First-principles data

A surface Hf atom (bonded to 6 O, and to N of the adsorbate; 0.8 Å below the adsorbate-free surface's top heavy atom; one of 2 alike) beside intact adsorbed HfCp(NMe2)3 on bare monoclinic HfO2(-111) (coverage 0.76 per nm²) was studied in PBEsol ΔSCF on r²SCAN+rVV10 geometries (remark: its lab check passed, but had no case like this; its calibration, in a metal, may not carry over; less sure for a transition metal in a compound), where its Hf 4f7/2 core-level binding energy (CLBE, from the surface's pre-adsorption vacuum level, aligned to one measured peak) equals 21.01 eV.